With r2SCAN molecular dynamics, we obtain for the recoil ejection of HfBr from the surface of hydroxylated monoclinic HfO2(001), with 7.6 bridging OH per nm², then modified (OH replaced by Br: 5.7 per nm²) (kick along the outward normal to the group HfBr as a whole with ligands that it shared with its neighbours, which has 4 Hf-O, 1 Hf-Br and 1 Br-Hf bonds to the surface and whose Hf lies 2.67 Å below the highest atom, 1.06 nm² cell at 0 K, one trajectory after a recoil of 15.82 eV, the departing fragment being the kicked atoms with any ligands that hung on them, less any that have broken away) (remark: may be off, as the trajectory didn't conserve energy well) a restoring (binding) force on the ejecting fragment at 167.8 fs of 1.21 eV/Å, a restoring (binding) force on the ejecting fragment at 214.3 fs of 1.43 eV/Å, a restoring (binding) force on the ejecting fragment at 274.3 fs of -1.13 eV/Å, a restoring (binding) force on the ejecting fragment at 332.8 fs of 2.38 eV/Å, a restoring (binding) force on the ejecting fragment at 424.3 fs of -3.04 eV/Å and a restoring (binding) force on the ejecting fragment at 487.3 fs of 2.42 eV/Å.